{"formula": "Ag2Cu3", "sg": "P4/mmm", "xc": "DFT-LDA", "remark": "doubtful: it includes the strain energy of another functional's geometry", "formation energy per atom [eV per atom]": 0.07}
{"formula": "triclinic Pb3MgTeS2Se", "sg": "P1", "xc": "DFT (PBEsol)", "formation energy per atom [eV per atom]": -0.62}
{"formula": "Ti2Ru4Ni2Al3Si", "sg": "I4mm", "xc": "r2SCAN meta-GGA", "formation energy per atom [eV per atom]": -0.73}
{"formula": "rhombohedral Zn4MgO5", "sg": "R3m", "xc": "DFT (PBEsol)", "formation energy per atom [eV per atom]": -1.72}